First-principles data

## InGaZnO₄ with an amorphous structure, O atom (bonded to 2 Ga and 1 Zn; 3.25 Å from the defect) at an O vacancy (charge 0; the missing O was bonded to 2 In and 1 Zn; nearest metals In at 1.8 Å, In at 1.8 Å, Zn at 2.9 Å, Zn at 3.4 Å and Ga at 3.6 Å)
r2SCAN meta-GGA results
remark: such values missed their lab check; a learned potential made the glass
¹⁷O quadrupolar coupling constant C_Q: 6.12 MHz
η_Q: 0.44